Simulation summary

crystal & case & theory & remark & contribution of the assigned motion to the band [%] \\
\hline
amorphous SiO2 with 4.1 OH/nm² & band of the rock of CH3 bonded to Si (mixed with the torsion of OH bonded to Si; the 2nd highest in wavenumber of 3 such; one mode per cell) at the reacting site after the step O-H* + SiMe3(OMe) → O-SiMe2(OMe)* + CH4, supercell cross-section 1.5 nm² & r²SCAN+rVV10 & one small patch, and a learned potential made the glass; the product may have lower forms & 51 \\